| crystal | space group | case | theory | remark | result |
|---|---|---|---|---|---|
| PbCd2S2Se | P1 | - | PET-OMAD-S (machine-learned potential) | - | incompressibility 31 GPa |
| GaIn2BSb2P2 | Pmm2 | - | r2SCAN-L | - | density of states within about 0.2 eV of the Fermi energy 0.146 states/eV per atom |
| InB4N5 | Imm2 | - | GFN1-xTB (tight binding) | doubtful: it relaxed to a cell whose proportions differ from the given one's by over 8% | calculated band gap 0.0 eV |
| Zn2SrO3 | Immm | - | MACE-MPA-0+D3(BJ) (machine-learned potential) | - | average volume per atom 13 Å^3/atom |
| RuFe5 | C2/m | - | optB86b-vdW | - | net magnetization 2.1 μB/atom |
| ZrNbCO | P4/mmm | on the lattice of ZrNbCN | r²SCAN | - | basal-plane ρλ 6.103 10⁻¹⁶ Ω m²; ρλ figure of merit for c-axis transport 13.68 10⁻¹⁶ Ω m² |
| ordered Sr0.5Ca0.5AuAl | P-3m1 | - | PBEsol | - | C33 58.30 GPa; C44 25.74 GPa; Drude ħω_p (rms average over x, y and z) 4.743 eV; intraband plasma energy for polarisation parallel to the basal plane 5.281 eV; c-axis Drude plasma frequency 3.421 eV; ρ × λ (directional average) 13.71 10⁻¹⁶ Ω m² |
| K2Mg2SbBi | P4mm | - | PBEsol+D3(BJ) | doubtful: it includes the strain energy of another functional's geometry | enthalpy of formation -0.5 eV per atom |
| monoclinic NbAlO4 | C2/m | - | DD-PBE0 | - | calculated band gap 5.9 eV |
| ordered Ga0.6Al0.4P0.6Sb0.4 | Imm2 | - | MACE-MPA-0 (machine-learned potential) | - | average volume per atom 24 Å^3/atom |
| ordered Mg0.5Hg0.5Te | R3m | - | MS0 | - | average volume per atom 34 Å^3/atom |
| PdSnS4 | C2/m | - | r2SCAN+D3(BJ) | - | calculated density 4.764 g/cm3; nearest-neighbor distance averaged over all atoms 2.425 Å; length of lattice vector a 11.25 Å; lattice parameter b 3.603 Å; c 6.184 Å; conventional unit cell angle β 100.7 deg |
| Ag2GeTe2S | Cmc2_1 | - | HSE06 | - | calculated band gap 0.7 eV |
| TiWSi2C4 | P3m1 | - | PBEsol | doubtful: the average over energy may be far from the value at the Fermi level itself, and can even change the other way | density of states within about 0.2 eV of the Fermi energy 0.292 states/eV per atom |
| Mg4NaAs3 | R-3m | - | r²SCAN | - | average volume per atom 23 Å^3/atom |
| ordered Mg0.25Cd0.25Zn0.5O | P3m1 | - | r²SCAN | - | average volume per atom 13 Å^3/atom |